Computed values

tetragonal CoCr2(001) (#139), 11.1 Å slab; DFT-PBEsol; surface energy per unit area 3.73 J/m2
monoclinic PbGe3O8 (#3); DFT (r2SCAN); atomic volume 10.2 Å³/atom